First-principles data

Compound & Symmetry & System & Theory & Remark & Result \\
\hline
alpha-cristobalite SiO2 (101) surface carrying 4.9 × 10¹⁴ single silanols/cm² & - & band of the O-H stretch of OH bonded to Hf (the 3rd highest in wavenumber of 3 such; one mode per cell) at the reacting site after the step O-Hf(C5H5)(OH)2* + H2O → O-Hf(OH)3* + CpH (earlier: HfCp(NMe2)3 binds at O-H and loses NMe2 as HNMe2, then H2O replaces the grafted group's NMe2 with OH, releasing HNMe2 (twice)), 1.6 nm² cell & PBEsol & such values missed their lab check in r2SCAN+rVV10; the product may have lower forms & harmonic wavenumber 3718 cm⁻¹ \\
a-InGaZnO4 terminated by OH at an areal density of 6.9 nm⁻² & - & band of the O-H stretch of hydrogen-bonded OH bonded to Ga and In (one mode per cell) at the reacting site before the step O-H* + O-AlMe2* → (O)2AlMe* + CH4 (earlier: AlMe3 monomer binds at O-H and loses Me as CH4), 1.2 nm² cell & rev-vdW-DF2 & such values missed their lab check in r2SCAN+rVV10; one small patch, and a learned potential made the glass & harmonic wavenumber 3286 cm⁻¹ \\
Ru(0001) covered by a quarter monolayer of hcp-hollow O in a (2×2) structure & - & band of the antisymmetric deformation of CH3 bonded to Ru (mixed with the antisymmetric deformation of CH3 bonded to In; 2 modes per cell) at the reacting site after the step InMe3 → InMe2* + Me*, 1.0 nm² cell & rev-vdW-DF2 & such values missed their lab check in r2SCAN+rVV10; the product may have lower forms & harmonic freq. (intensity-weighted avg.) 1381 cm⁻¹ \\
fully OH-passivated Si(111) (one group on each first-layer atom) & - & band of the symmetric Si-O stretch of O bonded to two Si (mixed with the symmetric Si-C stretch of CH3 bonded to Si; one mode per cell) at the reacting site after the step O-H* + SiMe3(NMe2) → O-SiMe3* + HNMe2, 1.2 nm² cell & r2SCAN+rVV10 & an idealized termination; the product may have lower forms & harmonic wavenumber 523 cm⁻¹; harmonic vibrational frequency upon H-to-D isotopic substitution 493 cm⁻¹ \\
β-Si3N4(0001) with 6.0 NH2/nm² and 6.0 NH/nm² & - & band of the bend of NH bonded to Hf and Si (one mode per cell) at the reacting site after the step N-H* + N-HfCl3* → (N)2HfCl2* + HCl (earlier: HfCl4 binds at N-H and loses Cl as HCl), 1.5 nm² cell & PBEsol & such values missed their lab check in r2SCAN+rVV10; another conformer than in r2SCAN+rVV10; the product may have lower forms & harmonic wavenumber 1018 cm⁻¹ \\
cubic yttrium(III) oxide & Ia-3, cubic & Zr–H complex (Zr_Y–H_i), charge 0, C1 symmetry, local vibrational mode: the 2nd highest of 3 & r2SCAN & - & harmonic wavenumber 1110 cm⁻¹; harmonic frequency with the defect's H replaced by D 798 cm⁻¹ \\
ordered Hf0.5Zr0.5O2 & Pc, monoclinic & W–H complex (W_Hf–H_i), polar orthorhombic phase, Hf and Zr in alternate (001) planes, charge +1, C1 symmetry, local vibrational mode: the 3rd highest of 3, a bend or wag of H across its bond to O & PBEsol at r2SCAN's lattice & may lie within the host's longitudinal optical band & harmonic wavenumber 782 cm⁻¹ \\
zinc-blende GaAs & F-43m & Be on Ga's site next to S on As's site, charge 0, C3v symmetry, local vibrational mode: the highest of 2, 2-fold degenerate & PBEsol at r2SCAN's lattice & - & harmonic frequency calculated in the 64-atom host supercell with one k-point 476 cm⁻¹ \\